r²SCAN+rVV10 with HSE06 band edges predicts that a film of Nd2O3(01-11) on MoSe2(0001), lattice match 2 (remark: 4f levels left out) has a hole barrier from Nd2O3 into MoSe2 of -1.12 eV and an electron barrier from MoSe2 into Nd2O3 of 2.76 eV.